{"formula": "gas-phase dissociation Hdmamp → (CH3)2NCHC(CH3)2OH + H", "case": "parent molecule: 1-dimethylamino-2-methyl-2-propanol", "xc": "ωB97M-V//ωB97X-D3(BJ)", "remark": "not checked against measurements", "bond dissociation energy D_0 [eV]": 3.89}
{"formula": "gas-phase dissociation GaMe(Me-amd) → Ga(Me-amd) + CH3", "case": "Me-amd: N,N'-dimethylacetamidinato", "xc": "B2GP-PLYP-D3(BJ)//ωB97X-D3(BJ)", "remark": "not checked against measurements", "bond dissociation energy D_0 [eV]": 1.26}
{"formula": "the gas-phase dissociation Ti(NH2)(NMe2)2 → Ti(NH2)(NMe2) + NMe2", "xc": "r²SCAN-D4//ωB97X-D3(BJ)", "remark": "not checked against measurements; a structure keeps a stray imaginary mode", "bond dissociation energy D_0 [eV]": 3.44}
{"formula": "the gas-phase dissociation CF2CFCF2 → CF2CFCF + F", "case": "parent molecule: pentafluoroallyl radical", "xc": "B2GP-PLYP-D3(BJ)//ωB97X-D3(BJ)", "remark": "not checked against measurements", "bond dissociation energy D_0 [eV]": 4.30}
{"formula": "splitting of a free PdF3 molecule into neutral PdF2 and F fragments", "xc": "PBE0-D3(BJ)//ωB97X-D3(BJ)", "remark": "not checked against measurements; a ground state's spin is unsure", "bond dissociation energy D_0 [eV]": 1.85}
{"formula": "gas-phase dissociation Ge(OEt)4 → Ge(OEt)3 + OEt", "xc": "r²SCAN-D4//ωB97X-D3(BJ)", "remark": "not checked against measurements; a structure keeps a stray imaginary mode", "bond dissociation energy D_0 [eV]": 3.57}
{"formula": "gas-phase dissociation Ta(vinyl)Cl4 → TaCl4 + C2H3", "xc": "r²SCAN-D4//ωB97X-D3(BJ)", "remark": "not checked against measurements", "bond dissociation energy D_0 [eV]": 2.64}
{"formula": "gas-phase reaction Ag(allyl) → Ag + allyl", "xc": "CCSD(T)//ωB97X-D3(BJ)", "remark": "not checked against measurements", "bond dissociation energy D_0 [eV]": 1.33}